Computed values

compound & symmetry & case & theory & remark & result \\
\hline
Ge1 Si1 & Pmc2₁ & neutral Ge-on-Si antisite (Ge_{Si}) (next to 3 Ge and 1 Si), 24-atom cell, Ge-rich & revPBE & doubtful: it includes the strain energy of another functional's geometry & defect formation energy 0.10 eV \\
In2 O6 W1(001) surface & P4₂/mnm & 19.3 Å film & PBEsol & - & VBM depth below vacuum 4.81 eV \\
As3 In5 Sb2(100) surface & I4̄m2 & 4.4 Å film & PBEsol & - & VBM depth below vacuum 4.75 eV \\
In2Ag5AuO4 & Pm & - & PBE & - & volume 20.1 Å^3/atom \\
Ge2 Si2 Ti1 Zr1 & C2 & - & PET-OMAD-S (machine-learned potential) & - & bulk modulus K 120 GPa \\
HZO & P4̄m2 & N substitutional on O (N_{O}) (next to 2 Hf), 1 in 16 & PBE & - & total spin magnetic moment of the cell 1 Bohr magnetons \\
Cl1 I1 Rb2(110) surface & P4/mmm & 11.7 Å film & PBEsol & - & electron affinity χ 1.61 eV \\
Al1 Ga4 Sb5 & R3m & - & PBE & doubtful: the gap is so narrow that the bands may be inverted & hole eff. mass (directional harmonic avg.) 0.042 m0 \\
orthorhombic calcium chloride(010) surface & Pnnm & 16.2 Å film & HSE06@PBE & - & electron affinity χ 1.98 eV \\
In2 N3 Sc1 & Cmc2₁ & - & PET-OMat-S+D3(BJ) (machine-learned potential) & - & formation energy -0.62 eV atom⁻¹ \\
CdZnO2 & Cm & (010) surface, 5.1 Å film & HSE06 & - & VBM depth below vacuum 6.68 eV \\
Al2 Ga1 La3 O9 & P3̄m1 & neutral La vacancy (V_{La}) (site 1 of 2), 45-atom cell & WC & doubtful & total spin magnetic moment of the cell 0.086 Bohr magnetons; maximum site-projected spin moment 0.006 Bohr magnetons \\
Al1 As2 Ga1 & P1 & neutral Ga vacancy (V_{Ga}) (site 2 of 3), 24-atom cell, from the pure elements & PBEsol+D3(BJ) & doubtful: it includes the strain energy of another functional's geometry & defect formation energy 3.26 eV \\
Ga5PAs4 & I-4 & Be substituting for Ga (next to 3 As and 1 P), 1 in 15 & MACE-MPA-0 (machine-learned potential) & - & substitution energy 0.32 eV \\
ScIn2Al3N6 & P31m & neutral In vacancy, 36-atom cell & PBE & - & total spin magnetic moment of the cell 3 Bohr magnetons; maximum site-projected spin moment 0.500 Bohr magnetons \\
Ti2InN & P63/mmc & neutral In-on-Ti antisite, 32-atom cell & r²SCAN & - & density of states N(E) averaged over approximately EF ± 0.4 eV 0.486 states/eV per atom \\